DFT results

crystal  symmetry  system  method  remark  ΔE_f [eV]
ikunolite (Bi4S3)  -  neutral S vacancy (V_S) (6-fold site), 28-atom cell, Bi-rich  HSE06+D3(BJ)  doubtful: it includes the strain energy of another functional's geometry  2.0
CaNiSi3  I4mm  neutral Ca vacancy (V_Ca), 25-atom cell, from the pure elements  MS-B86bl  doubtful: it includes the strain energy of another functional's geometry  2.9
zincblende TiC  -  neutral Cu in an interstitial position (Cu_i), 54-atom cell, Ti-rich  SevenNet-0 (machine-learned potential)  -  -0.4
Ni9CuSi2  P4/mmm  neutral Ni vacancy (V_Ni) (site 2 of 4), 48-atom cell, from the pure elements  PET-OMat-S (machine-learned potential)  -  1.4
Ti5AuIn4  P4/mmm  neutral In vacancy (V_In) (site 1 of 2), 40-atom cell, from the pure elements  r2SCAN meta-GGA  -  2.6
Ge3Bi2S6  R3m  neutral native Bi interstitial (Bi_i), 33-atom cell, from the pure elements  OFR2  doubtful: it includes the strain energy of another functional's geometry  0.6
SrAuZn3  I4mm  neutral Au vacancy (V_Au), 25-atom cell, from the pure elements  PET-MAD-S 1.6 (machine-learned potential)  -  1.7
MgZn5S5Se  Pm  neutral S vacancy (V_S) (site 3 of 5), 24-atom cell, from the pure elements  DFT-LDA  -  3.8
Mg2AuAg  P4/mmm  neutral Mg-on-Au antisite (Mg_Au), 32-atom cell, from the pure elements  HSE06 hybrid DFT  doubtful: it includes the strain energy of another functional's geometry  1.2
Rb3PtH5  P4/mbm  neutral Rb vacancy (V_Rb) (8-fold site), 36-atom cell, from the pure elements  GGA-PBEsol  -  3.1
Ga5P4Sb  Cm  neutral Sb-on-P antisite (site 4 of 4), 30-atom cell, from the pure elements  HSE06 hybrid DFT  doubtful: it includes the strain energy of another functional's geometry  0.8
Sc2GaAl3N6  P3m1  neutral N vacancy (V_N) (site 3 of 6), 48-atom cell, from the pure elements  GGA-PBEsol  -  3.0
Sr2AuAg3Al4  P-4m2  neutral Al vacancy (V_Al) (site 1 of 3), 30-atom cell, from the pure elements  HSE06 hybrid DFT  doubtful: it includes the strain energy of another functional's geometry  1.1
Ge3SiC4  P-6m2  neutral Ge interstitial, 32-atom cell, from the pure elements  rVV10  doubtful  1.7
CdHgSTe  R3m  neutral Cd-on-Hg antisite (Cd_Hg) (next to 3 S and 1 Te), 32-atom cell, from the pure elements  r2SCAN meta-GGA  -  -1.0
ordered Ba0.25Ca0.75Pd2  P3m1  neutral Pd vacancy (V_Pd) (site 1 of 4), 36-atom cell, from the pure elements  r2SCAN meta-GGA  -  1.5